DFT results

formula & case & theory & remark & ¹⁷O C_Q [MHz] \\
\hline
reduced-density amorphous InGaZnO$_{4}$ (ρ = 5.24 g cm⁻³) & O atom (bonded to 4 In at 2.11 to 2.50 Å), melt-quench model no. 2, without defects & r²SCAN with semicore states & such values missed their lab check; a learned potential made the glass & 3.14 \\